{"formula": "I41/amd Sn(110) on Pbcn FeAl3Si2(110), fit 2", "xc": "r2SCAN+rVV10", "ideal work of separation [J m-2]": 1.71, "minimum interfacial distance [Å]": 2.57, "contact potential difference Φ(Sn) − Φ(FeAl₃Si₂) [eV]": 0.117}
{"formula": "CaZn₂P₂(0001) (P3̄m1)/CdS(101̄0) (P6₃mc)", "xc": "r2SCAN+rVV10", "ideal work of separation [J m-2]": 0.950, "minimum interfacial distance [Å]": 2.33, "interface dipole [eV]": -0.814}
{"formula": "Ta₂AlC(0001) (P6₃/mmc)/Y₂C₃(100) (I4̄3d)", "xc": "r2SCAN+rVV10", "ideal work of separation [J m-2]": 3.28, "minimum interfacial distance [Å]": 2.08, "contact potential difference Φ(Ta₂AlC) − Φ(Y₂C₃) [eV]": 1.44}
{"formula": "Fm-3m ZrB12(110) on Pnma Na2S5(011)", "xc": "r2SCAN+rVV10", "remark": "this method failed a lab check: work of separation", "ideal work of separation [J m-2]": 1.96}
{"formula": "La₂O₂S(0001) (P3̄m1)/GeTe(111) (Fm3̄m)", "xc": "r2SCAN+rVV10", "ideal work of separation [J m-2]": 0.754, "minimum interfacial distance [Å]": 1.92, "interface dipole [eV]": -1.70}
{"formula": "Pm-3m ScF3(110) on Pnma LaInO3(100)", "xc": "r2SCAN+rVV10", "ideal work of separation [J m-2]": 2.09, "minimum interfacial distance [Å]": 1.97, "interface dipole [eV]": 2.76}
{"formula": "KMnF₃(110) (Pm3̄m)/GaSb(110) (F4̄3m), fit 2", "xc": "r2SCAN+rVV10", "ideal work of separation [J m-2]": 0.706, "minimum interfacial distance [Å]": 2.03, "interface dipole [eV]": -1.03}
{"formula": "CaSe(100) (Fm3̄m)/LiZnP(110) (F4̄3m), fit 2", "xc": "r2SCAN+rVV10", "ideal work of separation [J m-2]": 0.734, "minimum interfacial distance [Å]": 2.55, "interface dipole [eV]": -0.494}
{"formula": "Au(100) (Fm3̄m)/BaWO₄(001) (I4₁/a)", "xc": "r2SCAN+rVV10", "remark": "this method failed a lab check: work of separation", "ideal work of separation [J m-2]": 0.534}
{"formula": "Sr₂Ta₂O₇(010) (Cmcm)/Si(100) (Fd3̄m), fit 4", "xc": "r2SCAN+rVV10", "ideal work of separation [J m-2]": 1.15, "minimum interfacial distance [Å]": 1.70, "interface dipole [eV]": -1.36}
{"formula": "AgBr(111) (Fm3̄m)/HfS₂(0001) (P3̄m1)", "xc": "r2SCAN+rVV10", "ideal work of separation [J m-2]": 0.281, "minimum interfacial distance [Å]": 2.59, "interface dipole [eV]": 0.991}
{"formula": "P4/nmm PbBrF(001) on Fm-3m Na2Se(111)", "xc": "r2SCAN+rVV10", "ideal work of separation [J m-2]": 0.225, "minimum interfacial distance [Å]": 2.96, "interface dipole [eV]": 0.0836}
{"formula": "CsCuO(100) (Cmcm)/BaTe(100) (Fm3̄m)", "xc": "r2SCAN+rVV10", "ideal work of separation [J m-2]": 0.504, "minimum interfacial distance [Å]": 2.42, "interface dipole [eV]": -0.935}
{"formula": "ZrO₂(111) (Fm3̄m)/PtS₂(0001) (P3̄m1)", "xc": "r2SCAN+rVV10", "ideal work of separation [J m-2]": 0.616, "minimum interfacial distance [Å]": 3.00, "interface dipole [eV]": 0.512}
{"formula": "BN(0001) (P6₃/mmc)/SrUO₄(011̄2) (R3̄m)", "xc": "r2SCAN+rVV10", "ideal work of separation [J m-2]": 0.423, "minimum interfacial distance [Å]": 1.53, "interface dipole [eV]": 0.643}
{"formula": "La₂O₂S(0001) (P3̄m1)/GaAs(111)B (F4̄3m)", "xc": "r2SCAN+rVV10", "ideal work of separation [J m-2]": 0.936, "minimum interfacial distance [Å]": 1.83, "interface dipole [eV]": -1.01}